First-principles data

zirconium tungsten oxide (ZrWO4) (space group Pc); PBE (remark: doubtful: the cell and its end members may not have kept one structure); alloy formation enthalpy from the P21/c parent compounds ZrO2 and WO2: 51.64 meV/atom